Relaxed structures from a DFT study of a Ga vacancy near the interface of SiO2 on the polar faces of Al0.25Ga0.75N

They can include metastable forms and reference structures, such as a clean host or a free molecule. Learned potentials proposed many of the starting structures, and made any amorphous part.

A periodic cell (Al20Ga58H6N75O73Si33, charge +1), relaxed in r2SCAN:
265
Lattice="11.4786 0 0 -0.4415 11.4701 0 0.8757 -0.6175 24.9292" pbc="T T T"
N 2.308 8.869 0.436
N 8.501 7.213 0.493
N 4.648 11.099 0.597
N 9.41 4.192 0.678
N 6.248 4.923 0.724
N 3.303 5.749 0.711
N 0.169 6.48 0.697
N 5.437 7.963 0.686
N 1.04 3.433 0.842
N 1.895 0.449 0.862
N 10.379 1.156 0.946
N 7.227 1.926 0.887
N 4.136 2.733 0.936
N 10.757 9.607 0.862
N 7.798 10.357 0.857
Ga 8.033 5.439 1.234
Ga 10.303 7.748 1.216
Ga 4.104 9.331 1.196
Ga 3.759 0.884 1.293
Ga 11.16 4.737 1.33
Ga 1.932 7.064 1.256
Ga 7.229 8.554 1.317
Al 1.065 10.099 1.266
Ga 6.811 0.103 1.387
Al 0.606 1.692 1.442
Ga 9.02 2.429 1.391
Ga 2.793 4.012 1.418
Al 5.029 6.201 1.36
Ga 5.911 3.208 1.484
Al 9.483 10.885 1.477
N 8.035 5.481 3.226
N 10.291 7.755 3.199
N 4.12 9.262 3.194
N 1.124 10.019 3.192
N 3.74 0.897 3.271
N 0.645 1.69 3.308
N 8.984 2.455 3.341
N 11.178 4.731 3.282
N 5.02 6.242 3.257
N 1.989 7.047 3.255
N 7.175 8.523 3.287
N 6.801 0.105 3.354
N 5.911 3.251 3.4
N 2.82 4.039 3.356
N 9.439 10.824 3.365
Ga 10.81 9.527 3.839
Ga 1.964 0.369 3.851
Ga 10.341 1.183 3.899
Ga 7.216 1.929 3.939
Ga 4.129 2.694 3.937
Ga 1.046 3.483 3.935
Ga 9.397 4.264 3.914
Al 6.324 5.018 3.921
Al 3.285 5.786 3.909
Ga 0.181 6.519 3.865
Ga 8.523 7.253 3.88
Al 5.428 8.008 3.854
Al 2.41 8.791 3.871
Ga 4.568 11.046 3.895
Ga 7.663 10.275 4.051
N 5.26 8.008 5.714
N 1.946 0.384 5.802
N 10.365 1.221 5.837
N 6.329 5.031 5.834
N 3.257 5.786 5.825
N 0.218 6.487 5.848
N 8.657 7.149 5.777
N 2.437 8.774 5.806
N 10.826 9.538 5.797
N 7.18 1.956 5.87
N 4.117 2.692 5.885
N 1.017 3.504 5.872
N 9.446 4.269 5.868
N 4.576 11.053 5.861
N 7.681 10.503 6.032
Al 6.7 0.23 6.391
Ga 8.972 2.455 6.426
Al 1.961 7.02 6.425
Ga 1.106 10.069 6.426
Ga 9.55 10.88 6.355
Ga 3.695 0.886 6.467
Ga 0.656 1.689 6.451
Ga 5.883 3.262 6.498
Ga 2.799 4.003 6.469
Al 11.191 4.738 6.457
Ga 5.053 6.325 6.549
Ga 10.309 7.777 6.451
Al 4.184 9.3 6.473
Ga 8.065 5.525 6.56
Ga 7.627 10.282 8.091
N 6.7 0.182 8.291
N 8.964 2.424 8.339
N 11.179 4.664 8.343
N 1.947 6.967 8.325
N 9.491 10.788 8.345
N 3.664 0.905 8.427
N 0.663 1.595 8.393
N 2.825 3.947 8.412
N 10.265 7.755 8.396
N 4.225 9.235 8.398
N 1.114 10.095 8.383
N 5.863 3.273 8.459
N 8.034 5.53 8.525
N 5.12 6.341 8.573
Ga 10.314 1.159 8.899
Ga 0.134 6.452 8.941
Ga 2.405 8.753 8.934
Al 1.952 0.37 9.032
Ga 7.207 1.927 8.995
Al 4.119 2.688 8.957
Ga 9.41 4.182 9.046
Ga 10.846 9.495 8.967
Ga 4.546 11.056 8.998
Ga 1.039 3.395 9.055
Ga 3.303 5.711 9.062
Al 6.326 4.98 9.191
Ga 8.573 7.277 9.28
N 7.246 8.886 9.314
Al 5.418 8.084 9.366
N 7.501 9.802 10.602
N 10.236 0.998 10.804
N 4.07 2.67 10.799
N 7.242 1.789 10.93
N 0.142 6.409 10.854
N 2.32 8.635 10.861
Ga 9.303 10.636 10.919
N 1.954 0.329 10.967
N 0.954 3.216 10.998
N 9.411 3.982 10.954
N 10.802 9.472 10.954
N 4.473 10.946 11.006
N 6.305 4.859 11.144
N 3.18 5.662 11.05
Al 1.849 6.896 11.216
N 8.576 7.109 11.2
Ga 6.757 -0.059 11.333
N 5.276 8.003 11.321
Ga 3.756 0.937 11.477
Ga 11.174 4.594 11.532
Al 0.489 1.42 11.573
Al 8.995 2.222 11.595
Ga 5.822 2.987 11.592
Ga 1.112 10.007 11.58
Ga 2.713 3.82 11.677
Ga 8.157 5.274 11.732
Al 3.866 9.279 11.732
Ga 10.375 7.676 11.793
Ga 4.93 6.119 11.885
Ga 7.187 8.325 11.893
O 7.323 -0.274 12.996
O 5.145 1.938 13.054
O 2.563 9.718 13.099
O 11.711 0.762 13.162
H 2.769 3.734 13.197
O 11.369 5.147 13.242
H 10.793 7.925 13.25
O 9.372 1.963 13.26
O 8.684 5.096 13.44
O 7.713 8.783 13.555
O 5.02 5.991 13.701
Si 10.345 0.929 14.047
Si 7.65 10.308 14.099
Si 10.094 5.201 14.218
O 9.157 10.941 14.226
Si 5.256 2.314 14.649
O 3.362 7.755 14.606
Si 2.958 9.311 14.679
O 6.427 3.454 14.758
O 4.28 10.212 14.812
Si 4.165 6.39 15.012
O 3.788 2.78 15.138
O 10.078 6.564 15.128
O 10.223 4 15.266
O 2.994 5.291 15.283
O 10.774 1.467 15.513
O 6.799 10.411 15.479
O 5.691 1.061 15.558
O 1.22 3.276 15.72
O 1.871 9.533 15.838
Si 5.314 10.945 15.822
Si 2.745 3.791 15.851
O 7.752 5.636 15.885
Si 11.144 2.953 16.046
Si 7.148 4.113 16.064
Si 8.951 6.707 16.269
O 5.05 6.629 16.383
O 8.637 8.302 16.483
O 8.175 3.057 16.728
O 10.919 9.689 16.65
O 5.944 4.302 17.141
Si 0.951 9.414 17.185
Si 9.458 9.433 17.324
O 4.798 10.584 17.303
O 3.061 3.804 17.413
O 10.665 3.059 17.603
O 8.578 10.775 17.582
Si 5.609 5.788 17.695
O 9.484 6.222 17.723
O 1.06 7.956 17.926
Si 9.099 2.99 18.072
O 1.43 10.56 18.248
O 6.946 6.305 18.501
Si 3.151 4.638 18.773
O 4.421 5.65 18.775
O 9.841 8.941 18.828
Si 5.325 -0.416 18.855
Si 8.439 0.066 18.918
O 8.866 1.611 18.86
Si 8.462 5.808 18.915
O 1.839 5.568 18.956
O 6.859 -0.032 19.084
O 4.451 0.94 19.07
O 8.619 4.197 19.058
Si 1.391 7.087 19.279
Si 1.654 -0.351 19.771
O 3.357 3.463 19.849
O 4.415 9.792 19.777
O 2.082 1.193 19.988
O 2.625 7.829 20.012
Si 3.562 1.878 20.071
Si 9.914 9.87 20.164
O 8.604 10.798 20.233
O 11.148 10.907 20.165
O 8.931 6.516 20.285
O 11.597 6.919 20.289
Si 3.255 9.142 20.71
O 2.098 10.269 20.825
Si 10.2 7.161 21.057
O 10.028 8.754 21.31
O 4.348 1.892 21.482
O 5.839 -0.229 22.074
O 3.65 8.709 22.236
Si 5.265 1.178 22.573
O 10.123 6.503 22.573
O 5.357 4.202 23.222
O 1.562 7.345 23.232
O 6.157 8.676 23.167
O 11.497 4.3 23.278
O 2.764 4.734 23.335
O 10.209 1.935 23.399
O 6.454 1.965 23.357
O 8.796 4.129 23.365
O 7.417 6.286 23.391
O 1.565 0.92 23.511
O 4.704 6.633 23.529
Si 2.704 8.415 23.538
Ga 6.051 10.414 23.532
O 8.235 -0.517 23.58
O 8.737 8.368 23.58
O 10.366 10.369 23.622
O 4.156 0.653 23.719
Ga 7.035 3.75 23.703
Ga 1.199 5.605 23.661
Si 8.97 6.784 23.676
O 1.996 9.891 23.682
Si 10.222 3.487 23.786
Si 4.216 5.104 23.835
Si 6.169 7.269 23.832
Ga 11.299 0.613 23.881
Si 2.732 -0.028 24.029
Si 8.889 9.893 24.009
H 1.945 2.809 24.745
H 8.064 1.258 24.79
H 11.561 9.107 24.772
H 5.102 2.163 24.851

A periodic cell (Al20Ga58H6N75O73Si33, charge +1), relaxed in r2SCAN:
265
Lattice="11.4786 0 0 -0.4415 11.4701 0 0.8757 -0.6175 24.9292" pbc="T T T"
N 2.317 8.831 0.434
N 8.512 7.165 0.47
N 4.637 11.056 0.583
N 9.424 4.138 0.668
N 6.235 4.869 0.71
N 3.309 5.697 0.696
N 0.187 6.438 0.674
N 5.444 7.918 0.686
N 1.052 3.377 0.834
N 10.773 9.557 0.835
N 1.891 0.402 0.866
N 10.377 1.128 0.948
N 7.248 1.893 0.891
N 7.794 10.298 0.855
N 4.141 2.678 0.95
Ga 8.026 5.384 1.176
Ga 1.948 7.024 1.24
Ga 10.321 7.701 1.193
Ga 4.114 9.29 1.202
Ga 6.806 0.065 1.346
Ga 3.754 0.832 1.305
Ga 11.181 4.695 1.297
Ga 7.242 8.487 1.319
Al 1.071 10.052 1.274
Ga 9.031 2.396 1.426
Ga 2.799 3.965 1.414
Al 5.03 6.157 1.354
Al 9.498 10.839 1.431
Al 0.607 1.645 1.452
Ga 5.915 3.157 1.487
N 8.007 5.419 3.145
N 11.203 4.703 3.246
N 2.018 7.019 3.231
N 10.315 7.708 3.175
N 4.14 9.225 3.203
N 1.121 9.975 3.2
N 6.791 0.074 3.3
N 3.733 0.843 3.286
N 0.637 1.641 3.322
N 5.023 6.201 3.253
N 7.213 8.44 3.305
N 9.465 10.787 3.307
N 8.994 2.436 3.412
N 5.909 3.189 3.41
N 2.815 3.994 3.356
Ga 9.405 4.284 3.843
Ga 0.226 6.491 3.845
Ga 8.572 7.135 3.818
Ga 10.799 9.484 3.835
Ga 1.957 0.319 3.872
Ga 10.34 1.112 3.915
Ga 4.117 2.643 3.934
Ga 1.035 3.439 3.925
Al 6.319 4.964 3.887
Al 3.287 5.746 3.897
Al 5.444 7.969 3.871
Al 2.421 8.762 3.875
Ga 7.68 10.249 3.947
Ga 4.586 11.01 3.91
Ga 7.207 1.861 3.951
N 9.495 4.952 5.702
N 9.02 6.552 5.668
N 5.246 7.969 5.732
N 1.917 0.34 5.827
N 6.268 4.95 5.807
N 3.253 5.736 5.809
N 0.36 6.5 5.825
N 2.425 8.775 5.813
N 10.768 9.461 5.8
N 7.673 10.495 5.834
N 10.35 1.102 5.864
N 7.128 1.84 5.902
N 4.079 2.637 5.884
N 0.954 3.464 5.867
N 4.581 11.013 5.886
Al 11.266 4.827 6.439
Al 2.025 7.019 6.427
Al 6.725 0.039 6.494
Ga 3.681 0.829 6.482
Ga 0.628 1.643 6.482
Ga 8.877 2.04 6.539
Ga 5.835 3.18 6.503
Ga 2.766 3.964 6.452
Ga 5.001 6.27 6.525
Ga 10.425 7.673 6.451
Al 4.168 9.268 6.475
Ga 1.057 10.026 6.455
Ga 9.434 10.702 6.456
Ga 7.859 5.447 6.669
N 11.177 4.685 8.318
N 1.946 6.972 8.335
N 6.75 0.119 8.393
N 3.663 0.885 8.442
N 0.648 1.585 8.424
N 8.969 2.386 8.371
N 2.796 3.922 8.394
N 10.276 7.762 8.395
N 4.176 9.239 8.393
N 1.057 10.095 8.428
N 9.442 10.767 8.395
N 5.844 3.233 8.459
N 7.998 5.432 8.547
N 5.05 6.241 8.527
N 7.13 8.477 8.726
Ga 2.378 8.771 8.942
Ga 10.33 1.089 8.999
Al 4.093 2.673 8.958
Ga 1.024 3.4 9.041
Ga 9.428 4.173 9.015
Ga 0.138 6.475 8.952
Ga 7.65 10.288 8.986
Al 1.952 0.368 9.061
Ga 7.17 1.916 9.054
Ga 3.263 5.683 9.055
Ga 8.524 7.245 9.111
Ga 10.777 9.533 9.088
Ga 4.549 11.045 9.051
Al 6.272 4.945 9.202
Al 5.388 8.002 9.197
N 4.074 2.732 10.794
N 10.294 1.121 10.891
N 9.429 4.1 10.922
N 0.152 6.496 10.871
N 2.35 8.693 10.879
N 7.688 10.305 10.932
N 1.981 0.394 11.009
N 7.246 1.926 10.99
N 0.98 3.317 10.985
N 3.192 5.719 11.043
N 4.521 11.029 11.038
N 6.296 4.929 11.14
N 8.536 7.237 11.075
N 10.822 9.578 11.095
Al 1.873 6.959 11.219
N 5.313 8.076 11.199
Ga 6.779 0.12 11.531
Ga 3.792 1.007 11.535
Ga 11.191 4.677 11.526
Al 0.547 1.547 11.575
Al 9.016 2.37 11.572
Ga 5.801 3.081 11.618
Ga 1.175 10.061 11.609
Ga 9.428 10.835 11.573
Ga 2.734 3.892 11.675
Ga 8.147 5.392 11.672
Ga 10.331 7.743 11.741
Ga 7.197 8.547 11.687
Al 3.927 9.346 11.696
Ga 4.954 6.216 11.85
O 5.059 1.967 13.045
O 2.649 9.78 13.123
O 11.713 0.958 13.189
H 2.767 3.764 13.192
O 6.96 -0.06 13.296
O 9.312 2.138 13.26
O 11.384 5.168 13.258
H 10.493 7.834 13.271
O 8.693 5.231 13.379
O 7.541 8.916 13.453
O 4.979 6.013 13.665
O 9.096 11.038 13.738
Si 10.299 1.089 13.976
Si 7.508 10.405 14.051
Si 10.083 5.24 14.198
O 3.261 7.704 14.584
Si 5.201 2.277 14.659
Si 2.998 9.289 14.691
O 6.384 3.413 14.76
O 4.401 10.043 14.894
Si 4.116 6.367 14.983
O 3.731 2.732 15.151
O 10.167 4.009 15.227
O 10.083 6.568 15.16
O 2.97 5.243 15.264
O 10.622 1.463 15.509
O 5.61 1.016 15.566
O 6.92 10.475 15.566
O 1.153 3.234 15.697
Si 2.684 3.754 15.842
O 1.896 9.555 15.836
O 7.742 5.609 15.87
Si 5.37 10.914 15.859
Si 11.068 2.957 16.031
Si 7.112 4.094 16.056
O 5.012 6.619 16.348
Si 8.933 6.686 16.283
O 8.636 8.284 16.512
O 10.925 9.664 16.642
O 8.129 3.035 16.735
O 5.904 4.298 17.12
Si 0.967 9.399 17.177
O 4.869 10.56 17.342
O 2.979 3.778 17.407
Si 9.476 9.407 17.35
O 10.613 3.075 17.589
O 8.619 10.761 17.623
Si 5.57 5.787 17.667
O 9.455 6.186 17.733
O 1.072 7.933 17.905
Si 9.053 2.983 18.081
O 1.433 10.537 18.253
O 6.909 6.3 18.477
O 4.38 5.644 18.738
Si 3.126 4.612 18.763
O 9.879 8.923 18.848
Si 5.363 -0.453 18.896
O 8.861 1.603 18.874
Si 8.416 5.796 18.92
Si 8.467 0.048 18.955
O 1.818 5.54 18.972
O 6.893 -0.069 19.148
O 4.479 0.898 19.099
O 8.56 4.184 19.068
Si 1.378 7.067 19.271
Si 1.684 -0.368 19.778
O 3.392 3.439 19.828
O 4.445 9.733 19.783
O 2.1 1.182 19.977
O 2.602 7.816 20.013
Si 3.585 1.857 20.077
Si 9.95 9.852 20.188
O 11.187 10.881 20.196
O 8.893 6.518 20.278
O 11.569 6.895 20.26
O 8.651 10.792 20.265
Si 3.271 9.109 20.715
O 2.147 10.269 20.826
Si 10.183 7.135 21.045
O 10.043 8.727 21.325
O 4.354 1.881 21.494
O 5.809 -0.268 22.072
O 3.662 8.659 22.234
O 10.114 6.453 22.548
Si 5.26 1.144 22.583
O 5.365 4.172 23.189
O 1.569 7.309 23.224
O 6.166 8.633 23.162
O 11.497 4.264 23.27
O 2.772 4.694 23.311
O 6.456 1.914 23.372
O 10.209 1.895 23.363
O 8.795 4.087 23.377
O 7.417 6.244 23.386
O 1.558 0.874 23.511
O 4.704 6.597 23.535
Si 2.714 8.375 23.537
Ga 6.037 10.372 23.517
O 8.223 -0.563 23.59
Ga 1.211 5.564 23.644
O 8.744 8.325 23.56
O 10.357 10.335 23.646
O 4.144 0.636 23.727
Ga 7.026 3.694 23.696
Si 8.971 6.741 23.661
O 2.012 9.854 23.669
Si 10.227 3.44 23.774
Si 4.224 5.06 23.817
Si 6.172 7.228 23.832
Ga 11.291 0.584 23.882
Si 2.731 -0.067 24.031
Si 8.879 9.844 24.009
H 1.964 2.733 24.738
H 11.596 9.048 24.744
H 8.106 1.249 24.793
H 5.111 2.1 24.865

A periodic cell (Al20Ga58H6N75O73Si33, charge +1), relaxed in r2SCAN:
265
Lattice="11.4786 0 0 -0.4415 11.4701 0 0.8757 -0.6175 24.9292" pbc="T T T"
N 2.305 8.828 0.439
N 8.503 7.172 0.49
N 4.611 11.046 0.531
N 9.426 4.158 0.675
N 3.31 5.715 0.729
N 0.172 6.443 0.703
N 5.439 7.931 0.682
N 7.248 1.909 0.839
N 1.06 3.4 0.842
N 6.256 4.88 0.76
N 10.772 9.558 0.82
N 7.809 10.316 0.821
N 1.896 0.41 0.852
N 10.405 1.131 0.895
N 4.165 2.692 0.968
Ga 6.789 0.075 1.238
Ga 8.049 5.402 1.244
Ga 10.304 7.711 1.219
Ga 4.098 9.293 1.196
Ga 3.758 0.839 1.282
Ga 11.173 4.699 1.335
Ga 1.931 7.028 1.266
Ga 7.235 8.519 1.305
Al 1.065 10.062 1.268
Al 0.62 1.659 1.431
Ga 9.046 2.386 1.364
Ga 2.811 3.973 1.428
Al 5.037 6.172 1.373
Al 9.512 10.858 1.395
Ga 5.944 3.158 1.517
N 6.734 0.068 3.175
N 8.047 5.45 3.237
N 10.286 7.73 3.199
N 4.102 9.225 3.198
N 1.107 9.987 3.195
N 3.737 0.853 3.275
N 0.667 1.659 3.296
N 9.014 2.399 3.31
N 11.183 4.692 3.289
N 5.033 6.211 3.273
N 1.983 7.01 3.261
N 7.179 8.522 3.285
N 9.474 10.815 3.271
N 2.841 3.999 3.369
N 5.963 3.167 3.466
Ga 10.783 9.508 3.841
Ga 7.663 10.352 3.825
Ga 1.963 0.328 3.861
Ga 10.378 1.134 3.904
Ga 7.27 1.781 3.87
Ga 4.142 2.64 3.924
Ga 1.054 3.444 3.933
Ga 9.398 4.205 3.906
Al 6.342 4.973 3.906
Al 3.286 5.76 3.911
Ga 0.167 6.489 3.871
Ga 8.521 7.237 3.901
Al 5.432 7.999 3.874
Al 2.385 8.76 3.879
Ga 4.574 11.006 3.879
N 7.626 1.218 5.717
N 5.247 8.016 5.723
N 7.675 11.065 5.691
N 1.96 0.339 5.818
N 10.479 1.149 5.843
N 6.333 4.993 5.82
N 3.242 5.761 5.825
N 8.662 7.109 5.794
N 2.354 8.746 5.817
N 10.737 9.537 5.805
N 4.11 2.635 5.886
N 1.012 3.467 5.873
N 9.427 4.156 5.867
N 0.191 6.448 5.854
N 4.535 10.981 5.876
Ga 9.097 2.326 6.441
Al 11.173 4.697 6.444
Al 1.924 6.988 6.426
Ga 9.484 10.879 6.439
Ga 3.682 0.823 6.5
Ga 0.7 1.65 6.486
Ga 2.754 3.996 6.465
Ga 8.097 5.465 6.531
Ga 5.033 6.34 6.524
Ga 10.295 7.763 6.467
Al 4.095 9.234 6.468
Ga 1.03 10.043 6.457
Al 6.589 -0.04 6.62
Ga 5.661 3.428 6.591
N 11.172 4.662 8.335
N 1.922 6.956 8.332
N 0.653 1.582 8.433
N 8.962 2.365 8.357
N 2.809 3.915 8.4
N 10.275 7.774 8.419
N 4.148 9.228 8.393
N 1.045 10.1 8.432
N 9.421 10.773 8.373
N 6.705 0.086 8.45
N 3.658 0.878 8.454
N 5.85 3.222 8.457
N 8.029 5.427 8.481
N 5.054 6.242 8.518
N 7.124 8.475 8.726
Ga 0.112 6.46 8.942
Ga 2.349 8.755 8.941
Ga 10.312 1.099 8.99
Ga 7.21 1.893 9.032
Al 4.081 2.656 8.982
Ga 9.411 4.15 9.018
Ga 3.263 5.686 9.049
Ga 7.658 10.273 9.011
Al 1.942 0.365 9.079
Ga 1.021 3.395 9.052
Ga 8.514 7.23 9.09
Ga 10.76 9.54 9.085
Ga 4.505 11.017 9.104
Al 6.32 4.971 9.173
Al 5.382 8.003 9.198
N 4.074 2.725 10.806
N 10.293 1.114 10.889
N 9.422 4.09 10.93
N 0.141 6.486 10.869
N 2.338 8.685 10.878
N 7.687 10.302 10.944
N 1.984 0.391 11.025
N 7.24 1.917 10.975
N 0.982 3.311 10.995
N 3.188 5.717 11.035
N 6.302 4.927 11.115
N 8.528 7.229 11.068
N 10.814 9.577 11.095
N 4.508 11.018 11.07
Al 1.86 6.949 11.212
N 5.305 8.072 11.197
Ga 6.775 0.115 11.537
Ga 11.183 4.671 11.526
Ga 3.792 1.007 11.574
Al 0.541 1.542 11.579
Al 9.012 2.361 11.57
Ga 5.808 3.079 11.605
Ga 1.167 10.054 11.612
Ga 9.428 10.833 11.585
Ga 2.732 3.895 11.679
Ga 8.15 5.389 11.672
Ga 10.323 7.736 11.731
Ga 7.194 8.537 11.687
Al 3.913 9.329 11.709
Ga 4.954 6.209 11.837
O 5.056 1.958 13.044
O 2.638 9.762 13.128
O 11.704 0.951 13.193
H 2.78 3.773 13.195
O 6.96 -0.055 13.302
O 9.298 2.122 13.26
O 11.379 5.159 13.259
H 10.482 7.83 13.262
O 8.686 5.23 13.382
O 7.522 8.91 13.455
O 4.976 5.996 13.652
O 9.091 11.026 13.744
Si 10.289 1.08 13.979
Si 7.499 10.399 14.055
Si 10.078 5.234 14.198
O 3.271 7.695 14.584
Si 5.197 2.269 14.66
Si 2.995 9.277 14.696
O 6.381 3.405 14.758
O 4.392 10.042 14.895
Si 4.12 6.353 14.975
O 3.725 2.723 15.145
O 10.159 3.999 15.225
O 10.082 6.559 15.164
O 2.97 5.235 15.26
O 10.614 1.456 15.512
O 5.605 1.011 15.571
O 6.911 10.467 15.571
O 1.147 3.226 15.691
Si 2.679 3.746 15.837
O 1.895 9.538 15.842
O 7.742 5.595 15.876
Si 5.362 10.908 15.864
Si 11.062 2.95 16.029
Si 7.112 4.08 16.057
O 5.019 6.602 16.339
Si 8.932 6.675 16.286
O 8.633 8.273 16.514
O 10.923 9.653 16.643
O 8.126 3.019 16.735
O 5.903 4.282 17.122
Si 0.964 9.39 17.182
O 4.857 10.556 17.346
O 2.973 3.768 17.402
Si 9.474 9.396 17.351
O 10.61 3.068 17.588
O 8.618 10.751 17.622
Si 5.57 5.774 17.663
O 9.453 6.177 17.737
O 1.068 7.927 17.916
Si 9.05 2.971 18.081
O 1.429 10.532 18.254
O 6.905 6.287 18.479
O 4.374 5.636 18.729
Si 3.12 4.604 18.757
O 9.878 8.912 18.848
Si 5.36 -0.464 18.902
O 8.862 1.59 18.875
Si 8.413 5.784 18.922
Si 8.466 0.036 18.954
O 1.812 5.53 18.968
O 6.892 -0.082 19.145
O 4.48 0.888 19.116
O 8.555 4.17 19.067
Si 1.373 7.056 19.278
Si 1.682 -0.376 19.781
O 3.384 3.433 19.823
O 4.444 9.719 19.785
O 2.099 1.172 19.987
O 2.599 7.799 20.022
Si 3.583 1.853 20.085
Si 9.948 9.839 20.189
O 11.185 10.87 20.2
O 8.889 6.501 20.284
O 11.566 6.88 20.267
O 8.649 10.78 20.265
Si 3.268 9.096 20.716
O 2.143 10.255 20.825
Si 10.178 7.12 21.052
O 10.037 8.712 21.324
O 4.352 1.902 21.503
O 5.797 -0.25 22.05
O 3.66 8.653 22.239
Si 5.268 1.163 22.583
O 10.109 6.443 22.557
O 6.174 8.611 23.119
O 1.56 7.311 23.233
O 5.36 4.165 23.253
O 11.502 4.272 23.269
O 6.474 1.927 23.364
O 10.212 1.912 23.375
O 8.798 4.105 23.389
O 2.766 4.694 23.352
O 7.41 6.23 23.401
O 1.577 0.878 23.473
O 4.695 6.597 23.542
Si 2.709 8.373 23.542
Ga 6.013 10.346 23.471
O 8.2 -0.584 23.571
O 8.743 8.311 23.56
O 10.348 10.347 23.588
O 4.158 0.653 23.734
Ga 7.037 3.708 23.725
Ga 1.204 5.571 23.669
Si 8.967 6.725 23.673
O 2.021 9.859 23.665
Ga 11.309 0.587 23.84
Si 10.231 3.459 23.785
Si 6.167 7.224 23.828
Si 4.217 5.066 23.854
Si 2.741 -0.058 24.017
Si 8.881 9.841 23.974
H 8.075 1.304 24.742
H 1.97 2.789 24.745
H 11.603 9.022 24.727
H 5.148 2.129 24.883
